DFT results

Crystal; Case; Method; Remark; Isotropic ⁶⁹Ga hyperfine coupling a [MHz]; Axial ⁶⁹Ga hyperfine coupling b (A∥ = a + 2b) [MHz]
gallium nitride; complex of Sn substituting for Ga and a N monovacancy, charge +1, spin 1/2, about C1 symmetry, nucleus: Ga with 3 N at 1.92 to 1.96 Å, with the most spin; DD-PBE0 on HSE06 geometries; the isotropic part lacks core polarization; 699; 38.4